Simulation summary

We ran DFT-r2SCAN on MnPt5 [Cmmm] (-2% biaxial strain in the (010) plane) and found that its maximum first-shell Mn–neighbour separation r_max is 2.798 Å and its strain perpendicular to the (010) plane is 2.461 %.
When Cr2Mn [Cmcm, no. 63] (-1.6% biaxial strain in the (010) plane) is calculated with DFT-r2SCAN, the maximum first-shell Mn–neighbour separation r_max is 2.797 Å and the strain perpendicular to the (010) plane is 1.378 %.
When Cr2MnSe4 [P-1, no. 2] is calculated with DFT-PBEsol, the maximum first-shell Mn–neighbour separation r_max is 2.606 Å.